First-principles data

| compound | space group | system | functional | frequency below which heat is carried (50%) [cm-1] | frequency below which heat is carried (90%) [cm-1] |
|---|---|---|---|---|---|
| La2CoCrO6 | R-3, no. 148 | 600 K | r²SCAN+U | 88 | 372 |